First-principles data

[r²SCAN+rVV10] BiSbSe2Te in P21/m, #11: electron band mass = 0.15 m_e
[r2SCAN] ScMoN3 in Ama2, #40: electron band mass = 1.00 m_e
[r2SCAN] SrPbMo2O8 in I-4, #82: electron band mass = 1.70 m_e
[PBEsol] Ca4PBr5 in C2/m, #12: electron band mass = 0.52 m_e
[r2SCAN] Cd2Be2SSe3 in P3m1: electron band mass = 0.20 m_e
[PBEsol] Sc3Al3PNO6 in Cm, #8: electron band mass = 0.66 m_e
[GLLB-SC] BaMg2SbBi in P3m1, #156: electron band mass = 0.34 m_e
[r²SCAN+D3(BJ)] C5P4 in R3c, #161: electron band mass = 2.38 m_e